First-principles data

- NaCl-type HgTe: r2SCAN+rVV10 (remark: metallic, and in good metals electrons carry most of the heat) K/G 3.05, longitudinal elastic wave velocity (v_l) 2.92 km/s, transverse wave speed c_T 1.39 km/s, mean sound velocity v_m 1.57 km/s, characteristic Debye temperature Θ 155 K, minimum phonon thermal conductivity 0.35 W m⁻¹ K⁻¹ [experimental value: HgTe (F-43m): longitudinal speed of sound = 2.76 km/s (298 K); HgTe (zincblende, F-43m): Debye temperature = 143 K (T → 0 limit, from elastic constants, ultrasonic pulse superposition)]
- BaSr7Nb8O24 (Pm-3m): r²SCAN spectral position of the reflectivity minimum 510 nm, reflectivity at the dip wavelength 0.0 %
- NiPd2Cu (P4/mmm): r²SCAN interband ε_2 averaged over 800–2500 nm 42
- Au2LaBa (P21/m, No. 11): r²SCAN Au 5d orbital occupancy per atom 9.7, centroid of the occupied Au 5d PDOS (E_F = 0) -4.81 eV
- AlCrB (Cmcm, No. 63): r²SCAN ħω_p 1.93 eV, rms band velocity at the Fermi level 2.25 ×10⁵ m/s, ρλ 33.2 ×10⁻¹⁶ Ω m², plasma frequency along the direction where it is lowest 1.17 eV, maximum plasma frequency 2.51 eV, product of resistivity and electron mean free path along the most favourable axis 19.2 ×10⁻¹⁶ Ω m²
- Rb3ThPu2Se6 (C2/m): r2SCAN+rVV10 electronic density of states N(E_F) with SO coupling 0.83 per eV per atom
- AlGaAu2La (I-4m2, No. 119): r²SCAN average volume per atom 21 Å^3/atom
- Bi2AuCa (P4/nmm, No. 129): r2SCAN+rVV10 mean Bader charge on calcium atoms 1.38 e, mean Bader charge on gold atoms -0.76 e, mean Bader charge on bismuth atoms -0.31 e